- orthorhombic HoSI (Pmmn): r²SCAN and r²SCAN+rVV10 high-frequency dielectric constant ε∞ 4.59, ε_ion 4.46, refractive index 2.14, birefringence 0.221, sub-bandgap reflectance 0.132, optical polarizability 13.0 Å³ per formula unit
- hexagonal Na3Y3(BO3)4 (P63mc): r2SCAN Froehlich coupling parameter of the electron polaron 3.66, binding energy of the electron polaron 232 meV, polaron mass for electrons 1.8 m_e, Fröhlich coupling constant α for holes 6.09, mean LO phonon frequency ωLO 60 meV
- orthorhombic rubidium aluminum selenide RbAlSe2 (Fddd): r²SCAN+rVV10 mean Rb on-site force constant 20 N/m, mean Al on-site force constant 186 N/m, mean Se on-site force constant 113 N/m
- trigonal calcium silver sulfide CaAg2S2 (P-3m1): r2SCAN mean Ag on-site force constant 40 N/m, mean Ca on-site force constant 72 N/m, mean S on-site force constant 90 N/m
- monoclinic La4N2Se2S (C2/m), holes: r²SCAN with spin–orbit coupling (remark: The undoped crystal's own electrons and holes change the coefficient by 10 μV/K or more up to 10¹⁸ per cm³ at 900 K, and the second set's often at heavier doping and lower temperature too. Those values hang on the gap, and on giving electrons and holes the same relaxation time. r2SCAN usually makes a gap too narrow. HSE06 gives these bands a gap of 1.62 eV) maximum PF/τ at 300 K 4.5 ×10¹⁰ W/(m K² s), maximum PF/τ at 600 K 12 ×10¹⁰ W/(m K² s), maximum PF/τ at 900 K 18 ×10¹⁰ W/(m K² s)
- SrBiS2F (P4/nmm), electrons: r²SCAN with spin–orbit coupling (remark: The undoped crystal's own electrons and holes change the coefficient by 10 μV/K or more up to 10¹⁸ per cm³ at 600 K and up to 10¹⁹ at 900 K, and the second set's often at heavier doping and lower temperature too. Those values hang on the gap, and on giving electrons and holes the same relaxation time. r2SCAN usually makes a gap too narrow. HSE06 gives these bands a gap of 0.70 eV) maximum PF/τ at 300 K 14 ×10¹⁰ W/(m K² s), maximum PF/τ at 600 K 27 ×10¹⁰ W/(m K² s), maximum PF/τ at 900 K 39 ×10¹⁰ W/(m K² s)
- monoclinic Ba2MgSi2O7 (C2/c), T = 300 K: r2SCAN κL along a 4.2 W m-1 K-1, lattice thermal conductivity along the b axis 2.9 W m-1 K-1, lattice part of the thermal conductivity along c 4.3 W m-1 K-1
- rhombohedral Ba2MgB6O12 (R-3), T = 300 K: r2SCAN median mean free path of heat-carrying phonons 29 nm, median group velocity of heat-carrying phonons 3.1 km s⁻¹, median lifetime of heat-carrying phonons 7.0 ps
- hexagonal zirconium zinc antimonide Zr5ZnSb3 (P63/mcm): r2SCAN Drude plasma frequency in the a direction 2.4 eV, Drude plasma energy ħω_p in the c direction 2.7 eV
- Mg6SnO8 (Fm-3m), electrons: HSE06 with spin–orbit coupling thermoelectric power at 900 K and a carrier density of 1e+18 cm⁻³ -504 μV/K, thermoelectric power at 900 K and a carrier density of 1e+19 cm⁻³ -308 μV/K, thermoelectric power at 900 K and a carrier density of 1e+20 cm⁻³ -132 μV/K
- trigonal barium gallium antimonide BaGaSb (P3m1): r²SCAN+rVV10 (remark: without LO-TO splitting) top zone-centre optical mode 166 cm⁻¹
- orthorhombic Ba4InSbO8 (Cmmm): r2SCAN Froehlich coupling parameter of the electron polaron 2.17, binding energy of the electron polaron 111 meV, polaron mass for electrons 0.63 m_e, mean LO phonon frequency ωLO 50 meV
- tetragonal Sr4BiSbO (I4mm), T = 300 K: r²SCAN+rVV10 grain-interior phonon thermal conductivity parallel to a at 100 nm grain size 1.8 W m-1 K-1, b-axis lattice thermal conductivity of a single 100 nm grain 1.8 W m-1 K-1, κL ∥ c (within one 100 nm grain) 0.75 W m-1 K-1
- rhombohedral calcium platinum oxide Ca2Pt3O8 (R-3m), electrons in the conduction band: HSE06 with spin–orbit coupling thermoelectric power at 600 K and a carrier density of 1e+18 cm⁻³ -756 μV/K, thermoelectric power at 600 K and a carrier density of 1e+19 cm⁻³ -557 μV/K, thermoelectric power at 600 K and a carrier density of 1e+20 cm⁻³ -359 μV/K, thermoelectric power at 600 K and a carrier density of 1e+21 cm⁻³ -160 μV/K
- orthorhombic zinc indium molybdenum oxide ZnInMoO4 (Imma), T = 300 K: r²SCAN+U κph 22 W m-1 K-1, kL (no isotope scattering) 22 W m-1 K-1, lattice thermal conductivity including grain-boundary scattering (100 nm grains) 8.7 W m-1 K-1, phonon thermal diffusivity 8.2 mm²/s, CV 2.64 MJ/(m³ K), heat-capacity-weighted anharmonic linewidth-to-frequency ratio in percent 0.97
- orthorhombic calcium copper oxide CaCuO2 (Cmcm), T = 600 K: r2SCAN frequency at 50% cumulative lattice thermal conductivity 89 cm⁻¹, frequency at 90% cumulative lattice thermal conductivity 283 cm⁻¹